Computed values

At the r2SCAN+U level, MgCoMn3O8 (magnesium cobalt manganese oxide) [R-3m, no. 166] shows a mean electron effective mass of 1.60 m_e.

According to r2SCAN meta-GGA, Fe2CrSi [Fm-3m] has an electron density of states mass of 3.7 m_e, an effective density of conduction states at 300 K of 1.8e+20 per cm³, a distance to the next conduction band of its spin of 0.00 eV, a hole mass of 4.0 m_e, a hole density of states mass of 3.8 m_e and an effective density of valence states at 300 K of 1.8e+20 per cm³.

At the r2SCAN meta-GGA level, the Ba-Pt-In compound Ba8PtIn2 [C2/m, no. 12] shows a hydrostatic bulk modulus of 11.0 GPa.

According to r2SCAN meta-GGA, VMn4Co10Si5 (vanadium manganese cobalt silicide) [R-3m, no. 166] has a states at the Fermi level of 0.26 per eV per atom.